DFT results

According to HSE12s, Sn4Au2Pd (010) (No. 12) (4.2 Å film) (remark: doubtful: it includes the strain energy of another functional's geometry) has an E_surf of 0.68 J m⁻².